Computed values

According to PBEsol ΔSCF on HSE06 geometries, a Si atom (bonded to 3 O at 1.62 to 1.63 Å and 1 Si at 2.38 Å; 1.3 Å from the defect's centre; 6.0 Å into the amorphous SiO2 from the interface) at an O vacancy (charge 0; 5.1 Å into the amorphous SiO2 from the interface) in a stack of SiO2 on (111)-oriented Si (remark: atoms' shifts narrowly missed their lab check; one small model of the interface; the frozen core made Si's shifts 12% too large in test molecules) has a Si 2p BE shift vs. the same atom without the defect of -0.57 eV, an initial-state Si 2p binding energy shift relative to the same atom in the defect-free structure of -0.09 eV and a Si 2p ΔBE, final-state part (with defect minus without, same atom) of -0.48 eV.
According to HSE06 ΔSCF on r²SCAN geometries, an aluminum–tellurium defect pair (Al_Si–Te_Si) in silicon (charge +1, atom: Si with 3 Si at 2.34 to 2.35 Å and 1 Te at 2.60 Å, 2.6 Å from the defect) (remark: such values missed their lab check; one k-point can split like atoms by about 0.3 eV; the frozen core may make Si's shifts 10 to 20% too large) has a ΔEB(Si 2p) relative to the perfect crystal of 1.03 eV.